Calculated properties

We ran transition-state theory on ωB97M-V//r2SCAN+rVV10 on the reaction O-H* + HfCl4 → O-HfCl3* + HCl at a full inhibitor layer of p-toluidine (bound by toluidine + OH* → C7H8N* + H2O; 4.2 per nm²) on amorphous HfO2 surface with an OH density of 6.7 nm⁻² (cell footprint 1.19 nm², gas pressure set to 10 Pa) (remark: not checked against measurements; an unconfirmed saddle; one patch of a glass that a learned potential made; other bonds change too; with estimated vibrations) and found that its log10 of the net rate per site in s⁻¹ at 150 °C, ignoring competing reactions is -14.2, its log10 of the net rate per site in s⁻¹ at 250 °C, ignoring competing reactions is -11.7 and its log10 of the net rate per site in s⁻¹ at 350 °C, ignoring competing reactions is -10.0.